DFT results

r²SCAN gives C13H20Cl2N2Ru (Cc) a r2SCAN gap without the coupling of 2.65 eV.
r²SCAN+U+rVV10 shifted to the HSE06 gap predicts that V(NH$_3$)$_3$F$_3$ (P2$_1$/c, no. 14) has a refractive index at 589 nm (at 42° from c) of 1.52, a refractive index at 589 nm (along b) of 1.52 and a refractive index at 589 nm (at 41° from a) of 1.54.
r²SCAN predicts that CaO$_2$ (I4/mmm, no. 139) has a mean electron mass of 1.40 m_e.
r²SCAN+U predicts that CuV2(NH3)2O6 (P2/c) has a net moment of 0.00 μB/atom.
r²SCAN gives CaAu6In (Amm2) an energy of formation of -0.34 eV/atom.
r²SCAN predicts that ScHfRuRh (F-43m) has an energy of formation of -0.93 eV/atom.
r²SCAN gives TiMnGa$_4$ (P4/mmm, no. 123) a mean Bader charge (Ti) of 1.19 e, a mean Bader charge (Mn) of -0.05 e and a mean Bader charge (Ga) of -0.28 e.
r²SCAN+rVV10 predicts that C$_{17}$H$_{15}$N$_3$OS (P-1, no. 2) has a mean electron mass of 7.00 m_e.